DFT results

At the harmonic transition-state theory on optB88-vdW//rev-vdW-DF2 level, the cleavage of one I atom from adsorbed SiClI to form SiCl* and I* on the Sc/Si termination of ScSi(010) (axes chosen so that c < a < b) (remark: the same calculation in rev-vdW-DF2 missed its lab check on barriers; a bond is so stretched that an adsorbate may be little more than its pieces) shows a log10 of the backward rate constant in site⁻¹ s⁻¹ at 300 °C and unit coverages of -2.5. According to harmonic transition-state theory on rev-vdW-DF2, the reaction Ir(MeCp)(cod)* → Ir(cyclo[C(CH2)CHCHCHCH])(cod)* + H* on Ir(100) (cod: 1,5-cyclooctadiene) (remark: this method missed its lab check on barriers; an adsorbate's ring lies on the surface, and has nearly left its metal) has a log10 of the backward rate constant in site⁻¹ s⁻¹ at 300 °C and unit coverages of -22.3. According to harmonic transition-state theory on rev-vdW-DF2, the decomposition of surface-bound SiH₄ to surface-bound SiH₃ and H on Ru(0001) with 6.9 coadsorbed Cl atoms per nm² (1.02 nm² of surface per periodic cell) (remark: this method missed its lab check on clean surfaces' barriers) has a log10 of the backward rate constant in site⁻¹ s⁻¹ at 300 °C and unit coverages of 9.6. According to harmonic transition-state theory on optB88-vdW//rev-vdW-DF2, the reaction Ni(cyclo[CCHCHCHCH])(Cp)* → Ni(Cp)* + cyclo[CCHCHCHCH]* on Ni/Si-terminated NiSi(010) (axes b < a < c) (remark: the same calculation in rev-vdW-DF2 missed its lab check on barriers; the surface itself rearranges; the barrier may be far too high, as the path may not begin at the reactant's lowest pose) has a log10 of the backward rate constant in site⁻¹ s⁻¹ at 300 °C and unit coverages of 4.4.